compound & case & functional & remark & result \\
\hline
amorphous Si3N4 with 4.3 NH2 and 4.3 NH per nm² & band of the N-H stretch of NH bonded to Hf and Si (one mode per cell) at the reacting site after the step N-H* + Hf(NMe2)4 → N-Hf(NMe2)3* + HNMe2, 1.2 nm² cell & r²SCAN+rVV10 & one small patch, and a learned potential made the glass; the product may have lower forms & average interatomic distance in the bonds that stretch 1.019 Å; longitudinal interatomic force constant (Cartesian IFC) of the bond 39.7 eV/Å² \\
Si(001)-(2×1) slab with the remaining surface sites passivated by hydrogen & band of the symmetric Ge-H stretch of GeH3 bonded to Ge (one mode per cell) at the reacting site after the step Ge2H6(g) → GeH3* + GeH3* (at the two atoms of one dimer (bare Si and bare Ge)), 2.4 nm² cell & r²SCAN+rVV10 & the product may have lower forms & average interatomic distance in the bonds that stretch 1.530 Å; longitudinal interatomic force constant (Cartesian IFC) of the bond 15.7 eV/Å² \\
hydroxylated α-cristobalite SiO$_{2}$(101) (single silanols, 4.9 OH/nm²) & band of the O-H stretch of OH bonded to Si (one mode per cell) at the reacting site after the step O-H* + MoCl5 → O-MoCl4* + HCl, 1.6 nm² cell & rev-vdW-DF2 & the product may have lower forms & average interatomic distance in the bonds that stretch 0.973 Å \\
a-InGaZnO$_{4}$ (6.9 OH/nm²) & band of the O-Zn stretch of Zn bonded to two O (mixed with the In-O stretch of O bonded to Ga, In and Zn; one mode per cell) at the reacting site after the step O-H* + O-ZnEt* → (O)2Zn* + C2H6 (earlier: ZnEt2 binds at O-H and loses Et as C2H6), 1.2 nm² cell & r²SCAN+rVV10 & one small patch, and a learned potential made the glass; the product may have lower forms & average interatomic distance in the bonds that stretch 1.818 Å; longitudinal interatomic force constant (Cartesian IFC) of the bond 16.2 eV/Å²; relative weight of the specified vibration in the band 53 % \\